{"formula": "HfRhGa", "sg": "P-62m", "xc": "DFT-r2SCAN", "remark": "doubtful", "D(E) averaged from about 0.2 eV below to about 0.2 eV above EF [states/eV per atom]": 0.564}